First-principles data

Q: What does MACE-MPA-0 (machine-learned potential) give for Ta$_{2}$W$_{2}$CN (P2/m) (under uniaxial strain of +1.5% in the [100] direction)?
A: The energy relative to the unstrained cell is 2.738 meV/atom and the uniaxial stress, positive in tension is 4.588 GPa.

Q: What does rigid-ion Morse (force field) give for ordered Mg$_{0.2}$Zn$_{0.8}$O (R3m) (under biaxial strain of +1% in the (0001) plane, other dimensions fixed)?
A: The energy relative to the unstrained cell is 2.388 meV/atom and the mean in-plane stress, positive in tension is 3.178 GPa.

Q: What does non-SCC DFTB (tight binding) give for α-quartz SiO$_{2}$ (P3$_{2}$21) (under biaxial strain of +3.6% in the (0001) plane, other dimensions fixed)?
A: The energy relative to the unstrained cell is 7.130 meV/atom and the mean in-plane stress, positive in tension is 2.729 GPa.

Task: estimate the DFT-PBE result for MoGeSi (Cmcm) ((010) in-plane biaxial strain of +2%).
Answer: energy relative to the unstrained cell 14.04 meV/atom and mean in-plane stress, positive in tension 7.651 GPa

Q: What does DFT-PBE give for 2H-AlP (uniaxial [11$\bar{2}$0] strain of +3%, laterally clamped)?
A: The energy relative to the unstrained cell is 8.269 meV/atom and the uniaxial stress, positive in tension is 4.206 GPa.

Q: What does PET-OMAD-S (machine-learned potential) give for Hf$_{4}$Ti$_{3}$N$_{7}$ (C2/m) (under uniaxial strain of -1% in the [010] direction)?
A: The energy relative to the unstrained cell is 1.196 meV/atom and the uniaxial stress, positive in tension is -3.637 GPa.

Task: estimate the GFN1-xTB (tight binding) result for HfTi3O8 (P-4m2) (-0.5% biaxial strain in the (100) plane).
Answer: energy relative to the unstrained cell -0.257 meV/atom and mean in-plane stress, positive in tension 0.305 GPa

Q: What does DFT-PBE give for ordered HfGe$_{0.5}$Si$_{0.5}$O$_{4}$ (I$\bar{4}$) (under biaxial strain of +3% in the (110) plane, other dimensions fixed) (remark: doubtful)?
A: The energy relative to the unstrained cell is 25.07 meV/atom.

Q: What does SevenNet-0 (machine-learned potential) give for Sr$_{2}$ZrSnO$_{6}$ (C2/m) ((001) in-plane biaxial strain of -0.75%)?
A: The energy relative to the unstrained cell is 1.220 meV/atom and the mean in-plane stress, positive in tension is -1.851 GPa.

Q: What does PET-OMat-S (machine-learned potential) give for KLaTi$_{2}$O$_{6}$ (P4/mmm) (under biaxial strain of -2.4% in the (001) plane, other dimensions fixed)?
A: The energy relative to the unstrained cell is 18.51 meV/atom and the mean in-plane stress, positive in tension is -10.79 GPa.

Q: What does PET-OMAD-S (machine-learned potential) give for Sn$_{4}$Ge$_{7}$Si (P3m1) ((0001) in-plane biaxial strain of +0.8%)?
A: The energy relative to the unstrained cell is 1.092 meV/atom and the mean in-plane stress, positive in tension is 0.829 GPa.

Q: What does DFT-PBE give for a two-dimensional crystal of Cd2AsBr (uniaxial ΔL/L_0 = +2.4% along the in-plane direction orthogonal to a shortest lattice vector) (remark: doubtful: the k-mesh, or the interpolation on it, may be too coarse)?
A: The energy relative to the unstrained cell is 1.213 meV/atom and the uniaxial stress, positive in tension is 0.568 N/m.

Task: estimate the PET-OMAD-S (machine-learned potential) result for Li$_{4}$Na$_{2}$HgPb (P4/mmm) ((001) in-plane biaxial strain of +1.6%).
Answer: energy relative to the unstrained cell 1.044 meV/atom and mean in-plane stress, positive in tension 0.518 GPa

Task: estimate the DFT-r2SCAN result for Ca$_{2}$OsH$_{6}$ (Fm$\bar{3}$m) ((110) in-plane biaxial strain of +2%).
Answer: energy relative to the unstrained cell 3.120 meV/atom and mean in-plane stress, positive in tension 2.552 GPa

Q: What does r2SCAN+SOC give for ordered PtGe$_{0.5}$Si$_{0.5}$ (Pmn2$_{1}$) (under biaxial strain of +2% in the (010) plane, other dimensions fixed) (remark: doubtful: it includes the strain energy of another functional's geometry)?
A: The energy relative to the unstrained cell is 7.252 meV/atom.

Task: estimate the MACE-MPA-0 (machine-learned potential) result for Na$_{2}$HCl (R$\bar{3}$m) ((0001) in-plane biaxial strain of -2.4%).
Answer: energy relative to the unstrained cell 4.135 meV/atom and mean in-plane stress, positive in tension -1.576 GPa

Q: What does DFT-PBE give for Na$_{3}$HF$_{2}$ (C2/m) (uniaxial [100] strain of +1.6%, laterally clamped)?
A: The energy relative to the unstrained cell is 0.586 meV/atom and the uniaxial stress, positive in tension is 1.045 GPa.

Task: estimate the PET-OMat-S (machine-learned potential) result for Y$_{2}$SSe$_{2}$ (P$\bar{6}$m2) ((0001) in-plane biaxial strain of -1%).
Answer: energy relative to the unstrained cell 3.001 meV/atom and mean in-plane stress, positive in tension -1.631 GPa

Task: estimate the MACE-MPA-0 (machine-learned potential) result for rhombohedral double perovskite Ba$_{2}$BiTaO$_{6}$ (under uniaxial strain of -2% in the [1$\bar{1}$00] direction) (remark: doubtful: the cells may differ in a second way, such as a distortion that only some of them made, so their differences needn't come from the stated change).
Answer: energy relative to the unstrained cell 0.451 meV/atom and uniaxial stress, positive in tension -1.156 GPa

Task: estimate the PET-OMAD-S (machine-learned potential) result for Sb4Te3Se3 (Cm) (-1.5% biaxial strain in the (001) plane).
Answer: energy relative to the unstrained cell 1.692 meV/atom and mean in-plane stress, positive in tension -0.666 GPa

Q: What does SevenNet-0+D3(BJ) (machine-learned potential) give for ordered Mg$_{0.25}$Cd$_{0.5}$Hg$_{0.25}$Te (Pm) (uniaxial [010] strain of -2.25%, laterally clamped)?
A: The energy relative to the unstrained cell is 2.860 meV/atom and the uniaxial stress, positive in tension is -1.142 GPa.

Q: What does DFT-PBE give for ScNbO$_{4}$ (Cmmm) (under uniaxial strain of -0.75% in the [100] direction)?
A: The energy relative to the unstrained cell is 0.896 meV/atom and the uniaxial stress, positive in tension is -3.098 GPa.

Task: estimate the DFT-PBEsol result for LiNbO$_{3}$ (P2$_{1}$/c) (under uniaxial strain of -1.5% in the [010] direction).
Answer: energy relative to the unstrained cell 0.924 meV/atom and uniaxial stress, positive in tension -1.532 GPa

Task: estimate the DFT (LDA) result for InAlO$_{3}$ (R32) (under uniaxial strain of +1.5% in the [1$\bar{1}$00] direction).
Answer: energy relative to the unstrained cell 1.917 meV/atom and uniaxial stress, positive in tension 3.923 GPa